First-principles data

- HCHO* dissociation to CH2* + O* on F/Ru(0001) with 11.8 F atoms/nm², 1.02 nm² cell: r2SCAN+rVV10//rev-vdW-DF2 (remark: the same calculation in rev-vdW-DF2 missed its lab check on clean surfaces' barriers; the barrier may be far too high, as the path may not begin at the reactant's lowest pose) transition-state energy relative to the adsorbed reactant 2.12 eV, activation barrier for the back reaction starting from separately adsorbed products 1.57 eV, transition-state energy referenced to the vapour-phase reactant 0.84 eV, ΔE_a,app (covered − clean), with gas-phase reference states 1.56 eV
- SiO2 on (1-100)-oriented SiC (4H polytype), C atom (bonded to 4 Si at 1.86 to 1.90 Å; 2.3 Å from the defect's centre; 3.7 Å into the 4H-SiC from the interface) at interstitial H (charge -1; 5.5 Å into the 4H-SiC from the interface) in a stack: HSE06 ΔSCF (remark: atoms' shifts narrowly missed their lab check; one small model of the interface) C 1s core-level shift relative to the mean binding energy inside defect-free 4H-SiC -0.66 eV
- Si vacancy with added 2 H near the interface of pseudomorphic Si0.5Ge0.5 on Si(001), 3.4 Å into the Si from interface 1: HSE06 (remark: one site in one model; one charge is only metastable; this method missed its lab check) E_t − E_v (-1/-2), Si0.5Ge0.5 0.79 eV
- a bilayer of ZrSSe (Se-Zr-S from the bottom) on ZrSSe (S-Zr-Se from the bottom) in AbC AcB stacking, sites lettered from the bottom, anions in capitals: HSE06-D3(BJ) on r2SCAN+rVV10 geometries (remark: not checked against measurements) potential step ΔV (upper minus lower vacuum) 62.4 mV
- non-crystalline Ga-Zn oxide of metal composition Ga:Zn = 1:2, O atom (bonded to 1 Ga and 3 Zn at 1.84 to 2.07 Å), defect-free, quenched sample 7: HSE06 on r2SCAN geometries (remark: such values missed their lab check; a learned potential made the glass) ¹⁷O quadrupole coupling C_Q (eQV_zz/h) 2.84 MHz
- ordered Hf0.5Zr0.5O2 in Pc, Ag substituting for Hf, net spin 2 μB at charge +1 and 1 μB at charge 0, in a metastable form at charge 0: HISS (remark: the same atoms are lower as another defect; the host also self-traps holes; such values missed their lab check) vertical hole photoionization energy of the defect in charge state +1 2.45 eV
- exchange reaction InH2F(g) + SiH4(g) → InH3(g) + SiH3F(g): r2SCAN-D4//ωB97X-D3(BJ) (remark: not checked against measurements) enthalpy change of the reaction at 298 K -41.2 kJ/mol
- corundum-type Ga2O3, Al interstitial, charge +3, no free-carrier scattering, 1e20 defects/cm³, averaged over directions: r2SCAN + T-matrix and Boltzmann transport (remark: this method missed its lab check on dopants that give free carriers; the defect's scattering is probably a little low) κ_lat at 300 K with boundary scattering (L = 20 nm) 4.80 W/m-K, κ_lat at 300 K with boundary scattering (L = 100 nm) 6.85 W/m-K, κ_lat at 300 K with boundary scattering (L = 1000 nm) 9.90 W/m-K
- hydroxylated α-Al2O3(0001) surface bearing 15.3 bridging OH per nm², reaction O-H* + Ge(OMe)4 → O-Ge(OMe)3* + MeOH (first ligand exchange), 1.37 nm² cell: r2SCAN+rVV10 ΔZPE (separated reactants → separated products) -0.05 eV
- Si–Si bond scission by OH⁻ in water for the silicon model cluster Si(OH)3–SiH2F, 3 further explicit waters, etchant at 1 mol/L, associative path: DLPNO-CCSD(T)/CBS//B3LYP-D4 plus ωB97M-V/SMD solvation (remark: this method missed its lab check) Gibbs free energy of the reactant complex relative to the separated reactants at 25 °C -19.7 kJ/mol, G_rel of the Si–O bond-forming, H-transfer transition state TS1 (25 °C, zero at separated reactants) 31.9 kJ/mol, relative Gibbs energy of intermediate 1 (adduct, 25 °C, separated reactants = 0) 3.5 kJ/mol, ΔG‡ of TS2 (Si–Si scission, 25 °C) measured from the separated reactants 25.3 kJ/mol, relative free energy of the bond-cleaved second intermediate bearing a new group on its center (25 °C, sum of isolated reactants set to zero) -22.3 kJ/mol, Gibbs energy ΔG of transition state 3 (hydrogen transfer step) with respect to infinitely separated reactants at 25 °C -16.8 kJ/mol
- Zr segregated at the Σ3 (112)[1-10] symmetric tilt grain boundary in fcc Rh, one solute atom per 0.71 nm²: r²SCAN (remark: only its sign was checked against measurements) solute-induced change in the work of separation per solute atom in the Rice-Wang model, solute staying where cleavage leaves it (negative = embrittling) -0.03 eV, Δ(2γ_int), solute left at its as-cleaved site -0.01 J m-2
- interstitial H near the interfaces of the HfO2/SiO2/Si(110) structure, 1.2 Å into the Si from interface 1, the upper (110) face of Si against SiO2, bonded to 1 O at charge +1, bonded to 1 Si at charge -1: HSE06 (remark: one site in one model; a metastable level; its depth differs with its charge; this method missed its lab check; includes rebonding) energy level above the valence band of silicon for a vertical change of charge state from -1 to 0 0.22 eV, Franck-Condon shift in the final state of the -1 → 0 charge transition 0.76 eV, configuration-coordinate difference ΔQ between the 0 and -1 charge states 6.5 amu^½ Å
- non-crystalline In-Ga oxide of metal composition In:Ga = 1:2, In atom (with a share of the trapped electrons; neighbours O at 2.17 and 2.18 Å; nearest metal In at 3.08 Å; 2.49 Å from the defect) at an O vacancy holding one H (charge -1; as H on metal; the missing O was bonded to 2 In and 1 Ga; nearest metals Ga at 1.6 Å, In at 2.4 Å, In at 2.5 Å, Ga at 3.2 Å and Ga at 3.4 Å): HSE06 ΔSCF on r2SCAN geometries (remark: not checked against measurements; a learned potential made the glass; metals trap two of the electrons, and in HSE06 such forms are almost never as stable as charge +1; includes a lasting rearrangement of the glass; without the cell's charged background, about 0.2 eV higher per unit of positive charge) E_B(In 3d) − ⟨E_B(In 3d, defect-free film)⟩ -0.36 eV
- near-interface V_O–Cl defect in the Al2SiO5/GaN(0001) stack, 0.8 Å into the amorphous Al2SiO5 from interface 1, the Ga face, (0001), of GaN against Al2SiO5: r²SCAN (remark: one site in one model; shallow levels aren't counted) lowest-energy charge state over the entire GaN bandgap 1 e
- reaction Co(CO)4* → Co(CO)3* + CO* on Si-terminated CoSi2(111) precovered with 3.6 CO per nm², 1.12 nm² cell: RPBE//rev-vdW-DF2 (remark: the barrier may be far too high, as the top wasn't joined to the reactant; no saddle, as the path falls straight to the products) peak energy of the proposed reaction pathway with respect to the adsorbed reactant 0.66 eV, peak energy of the proposed reaction pathway with respect to the gaseous reactant 0.44 eV
- amorphous In-Ga-Zn-O (In:Ga:Zn = 1:1:2), In atom (bonded to 5 O; 3.91 Å from the defect) at interstitial H (charge -1; as H on metal; nearest metals Zn at 1.8 Å, Zn at 1.8 Å, Zn at 2.5 Å, Zn at 2.7 Å and In at 3.0 Å): HSE06 on r2SCAN geometries (remark: such values missed their lab check, which had only other elements; a learned potential made the glass; usually not the lowest form at this charge) QCC C_Q for In-115 268 MHz
- wurtzite GaN in P63mc, complex formed by Li substituting for Ga and In substituting for Ga, charge -1, spin 1/2, about Cs symmetry, nucleus: Ga with 4 N at 1.93 to 1.97 Å, 1.94 Å from the atom with the most spin: r2SCAN on HSE06 geometries (remark: the isotropic part lacks core polarization; in a test radical the isotropic part was over 25% off the all-electron value) isotropic hyperfine parameter a(⁶⁹Ga) -88.2 MHz, anisotropic part (A∥ − a_iso)/2 of the ⁶⁹Ga hyperfine interaction -1.01 MHz
- GaSb in F-43m, in shear on (111) along [-1-12], other stresses relaxed: r²SCAN initial shear modulus 28.6 GPa
- amorphous In-Ga-Zn-O (In:Ga:Zn = 5:1:3), O atom (bonded to 3 In; 2.87 Å from the defect) at an O vacancy holding one H (charge +1; as H on metal; the missing O was bonded to 2 In and 2 Zn; nearest metals In at 1.9 Å, Zn at 2.0 Å, Zn at 2.4 Å, In at 2.6 Å and Ga at 3.5 Å): HSE06 on r2SCAN geometries (remark: such values missed their lab check; a learned potential made the glass) ¹⁷O quadrupole coupling C_Q (eQV_zz/h) 5.28 MHz
- non-crystalline In-Zn oxide of metal composition In:Zn = 1:3, O atom (bonded to 3 In and 1 Zn; 3.23 Å from the defect) at an O vacancy holding one H (charge +1; as H on metal; the missing O was bonded to 1 In and 3 Zn; nearest metals Zn at 1.8 Å, Zn at 2.0 Å, In at 2.4 Å, Zn at 2.5 Å and Zn at 3.0 Å): r²SCAN (remark: such values missed their lab check; a learned potential made the glass; the sign means little, as η is near 1) ¹⁷O quadrupole coupling C_Q (eQV_zz/h) -1.89 MHz, quadrupolar asymmetry 0.97
- rutile GeO2 in P42/mnm, Co interstitial: r2SCAN with HSE06 band edges (remark: a lower state may be missing; an unsure finite-size correction; such peaks were too low in GaN) emission maximum assuming radiative electron capture by a center of charge +3 0.86 eV
- dmap adsorbed on Al-terminated θ-CuAl2(001) precovered with 10.9 O per nm², 1.83 nm² cell, dmap: 1-dimethylamino-2-propoxide: rev-vdW-DF2 (remark: the surface itself rearranges; the layer has a lower arrangement that the search missed) Bader charge on the adsorbate (net) -0.90 e, Δφ on adsorption -0.89 eV, maximum harmonic vibrational wavenumber of the adsorbate 3052 cm⁻¹
- rutile (TiO2), Pt substituting for Ti, charge -1, spin 1/2, about D2h symmetry, nucleus: O with 2 Ti at 1.87 to 1.88 Å and 1 Pt at 2.08 Å, 2.08 Å from the atom with the most spin, mean of 2 alike: HSE06 p-orbital spin population in the atom's PAW sphere 0.007 electrons
- Ag atom inserted into amorphous In2O3, charge +1, mean over cells: r²SCAN (remark: a learned potential made the glass) Bader charge of Ag at the transition state of migration 0.52 e, total magnetic moment at the transition state of migration 0.0 μB, minimum Ag–neighbour separation at the saddle point of the migration path 2.05 Å, deformation energy of the glass at the diffusion transition state 2.38 eV
- vitreous Al3O3N, reaction Al-O + HCl → Al-Cl + H-O of one molecule with one Al-O bond, at one 1.95 Å bond picked for a low transition state, with the attacked Al bonded to 4 O and 1 N, and the leaving O to 3 Al at angles of 109° and 138° to the bond: PBE0-D3(BJ) on r2SCAN+rVV10 geometries (remark: a learned potential made the glass) theoretical supercell bandgap at the Γ point prior to insertion of the molecule 5.35 eV
- Si(100)-(2×1), with one F on each dimer atom, C atom (in C5H2F6O2; bonded to 3 F and C; C-F 1.34 Å, C-C 1.52 Å) of reacted hexafluoroacetylacetone (enol) (inserted into a surface Si-Si bond), coverage 0.85 per nm²: r2SCAN ΔSCF on r2SCAN+rVV10 geometries (remark: its lab check passed, but had no case like this; other products may be lower) BE(C 1s) relative to E_vac of the surface prior to adsorption (single-line experimental calibration) 297.77 eV
- monoclinic ZrO2, complex formed by Cl substituting for O and C substituting for O, in its lowest form at each charge: DD-r2SCAN (remark: the supercell may bias an open shell's anisotropy; unreliable, as a carrier is only weakly bound; not checked against measurements) lowest principal elastic dipole moment at charge -2 and E_F = E_v (positive sign: defect expands the lattice) 7.0 eV, second-largest principal value of the elastic dipole tensor P_ij at q = -2 with the Fermi level at the valence band edge (positive sign for expansion) 18.1 eV, most positive principal value of the elastic dipole tensor for charge state -2, Fermi level pinned at the VBM (positive for an expansive defect) 28.4 eV
- individual Hf adatom at the Ti(0001) B-step with triangular microfacets: GGA-PBEsol (remark: the same calculation in r2SCAN+rVV10 missed its lab check on metal adatoms; the adatom is metastable, as it's lower once it enters or rearranges the surface) E_ad at the lower side of the step edge (isolated-atom reference, negative = stable) -6.947 eV
- interstitial O in amorphous InGaZnO4 of low density (5.53 g/cm³), mean over sites: HSE06 (relaxed in HSE06) + transition-state theory with r2SCAN prefactors (remark: a learned potential made the glass; not checked against measurements; it may sooner change its charge at most sites; a lower hop is often missed) log10 of the per-second rate at which the O–O bond moves to another pair of O by its lowest-barrier path, charge state 0, at 100 °C -7.4, log10 of the per-second rate at which the O–O bond moves to another pair of O by its lowest-barrier path, charge state 0, at 250 °C -1.5, log10 of the per-second rate at which the O–O bond moves to another pair of O by its lowest-barrier path, charge state 0, at 400 °C 1.8
- amorphous Si2N2O with NH2, OH and NH surface densities of 1.7, 3.4 and 3.4 nm⁻², respectively, etch step (*NH)2(*O)Si(OH) + H2O(g) → (*NH)(*O)Si(OH)2 + *NH2 (H2O breaking the Si-N back bond, with a neighbouring group of the surface as the proton's relay), at the Si that starts bonded to O at 1.62, O at 1.66, N at 1.70 and N at 1.73 Å, whose 1.73 Å bond breaks, 1.18 nm² cell: r2SCAN+rVV10 (remark: its edge-sharing tetrahedra may be unusually reactive; one patch of a glass that a learned potential made; one site of one small amorphous model; the surface is metastable, as it has a lower form) Δμ_⊥ per cell (initial surface → adsorbed products, outward positive) -0.07 e Å
- wurtzite ZnO(0001) surface bearing 5.6 bridging OH groups per nm², etch step *Zn + *OH + HI(g) → *Zn-I + H2O(g) (HI turning OH into H2O), 1.08 nm² cell: r2SCAN+rVV10 (remark: not checked against measurements; a better way to the gas may need less; the polar slab has an unscreened field) desorption energy E_des of the volatile product 1.16 eV
- Ir in Fm-3m, brittle cleavage along a (111) sheet of Y solutes occupying Ir lattice sites, 3.91 Y per nm² or 1 per 4 primitive cells of the plane, neutral cell, cut between atomic planes 2.22 Å apart: RPBE on rescaled r2SCAN geometries (remark: not checked against measurements) ideal work of separation to form two relaxed surfaces 3.16 J m-2